PBE run on Al3Sc with 0.8% Ta substituted for Sc finished: γ_APB (cross-slip plane) = 379 mJ/m², solute-induced lattice strain Δa/a = -0.112 %